Simulation summary

compound & symmetry & theory & theoretical electronic band gap [eV] \\
\hline
cubic K$_{2}$GaBO$_{4}$ & F$\bar{4}$3m & PBEsol & 3.38 \\